Calculated properties

CaIrZnIn (space group Cmc21), 193Ir Mössbauer spectrum by r²SCAN -> isomer shift against Ir metal (Ir) 0.62 mm/s
RbMnSnBr5 (space group C2/c, monoclinic) by HSE -> calculated band gap 3.22 eV